DFT results

A Zn atom (bonded to 4 O; 2.35 Å from the defect) at interstitial H (charge -1; as a hydroxyl; nearest metals Zn at 2.3 Å, Zn at 2.5 Å, Zn at 2.8 Å, Zn at 3.0 Å and Zn at 3.4 Å) in Ga-Zn-O in the amorphous phase (Ga:Zn at. ratio 1:5) was studied in r²SCAN (remark: not checked against measurements; a learned potential made the glass; metals trap two of the electrons, and in HSE06 such forms are almost never as stable as charge +1; includes a lasting rearrangement of the glass; without the cell's charged background, about 0.2 eV higher per unit of positive charge; with the core hole its sign may differ), where its initial-state Zn 1s binding-energy shift (relative to its element's mean in the defect-free film) equals 0.27 eV and its initial-state Zn 1s binding-energy shift (relative to the same atom without the defect) equals -0.19 eV.

Within r²SCAN, a Zn atom (bonded to 4 O; 3.77 Å from the defect) at an O vacancy with one H 2.7 Å away (charge -1; as H on metal; the missing O was bonded to 4 Zn; the metals nearest to the vacant site are Zn at 1.6 Å, Zn at 1.7 Å, Zn at 1.7 Å, Zn at 2.8 Å and Zn at 3.1 Å) in In-Zn-O in the amorphous phase (In:Zn at. ratio 1:5) (remark: not checked against measurements; a learned potential made the glass; metals trap two of the electrons, and in HSE06 such forms are almost never as stable as charge +1; without the cell's charged background, about 0.2 eV higher per unit of positive charge; with the core hole its sign may differ) is found to have an initial-state Zn 1s binding-energy shift (relative to its element's mean in the defect-free film) of 0.30 eV and an initial-state Zn 1s binding-energy shift (relative to the same atom without the defect) of 0.11 eV.

A Zn atom (bonded to 4 O; 3.15 Å from the defect) at two interstitial H from a split H2 (charge 0; as one H on metal and a hydroxyl; the metals nearest to either H are Zn at 1.6 Å, Zn at 1.7 Å, Zn at 2.5 Å, Zn at 2.5 Å and In at 2.7 Å) in In-Zn-O in the amorphous phase (In:Zn at. ratio 1:3) was studied in r²SCAN (remark: not checked against measurements; a learned potential made the glass; includes a lasting rearrangement of the glass; with the core hole its sign may differ), where its initial-state Zn 1s binding-energy shift (relative to its element's mean in the defect-free film) equals 0.07 eV and its initial-state Zn 1s binding-energy shift (relative to the same atom without the defect) equals 0.23 eV.

Within r²SCAN, a Zn atom (with a share of the trapped electrons; neighbours O at 2.01 and 2.05 Å; nearest metal Zn at 2.43 Å; 2.66 Å from the defect) at interstitial H (charge -1; as a hydroxyl; nearest metals Ga at 2.5 Å, Zn at 2.6 Å, Ga at 2.7 Å, Zn at 2.7 Å and Zn at 2.7 Å) in amorphous Ga-Zn oxide (Ga:Zn = 1:2) (remark: not checked against measurements; a learned potential made the glass; metals trap two of the electrons, and in HSE06 such forms are almost never as stable as charge +1; without the cell's charged background, about 0.2 eV higher per unit of positive charge; with the core hole its sign may differ) is found to have an initial-state Zn 1s binding-energy shift (relative to its element's mean in the defect-free film) of 0.52 eV and an initial-state Zn 1s binding-energy shift (relative to the same atom without the defect) of 0.45 eV.

Within r²SCAN, a Zn atom (bonded to 4 O and 1 H; to 5 O without the defect; 1.85 Å from the defect) at interstitial H (charge -1; as H on metal; nearest metals In at 1.8 Å, Zn at 1.9 Å, Ga at 2.3 Å, In at 2.6 Å and In at 3.5 Å) in a-In–Ga–Zn–O with cation ratio In:Ga:Zn = 2:3:1 (remark: not checked against measurements; a learned potential made the glass; usually not the lowest form at this charge; includes a lasting rearrangement of the glass; without the cell's charged background, about 0.2 eV higher per unit of positive charge; with the core hole its sign may differ) is found to have an initial-state Zn 1s binding-energy shift (relative to its element's mean in the defect-free film) of 0.74 eV and an initial-state Zn 1s binding-energy shift (relative to the same atom without the defect) of 0.23 eV.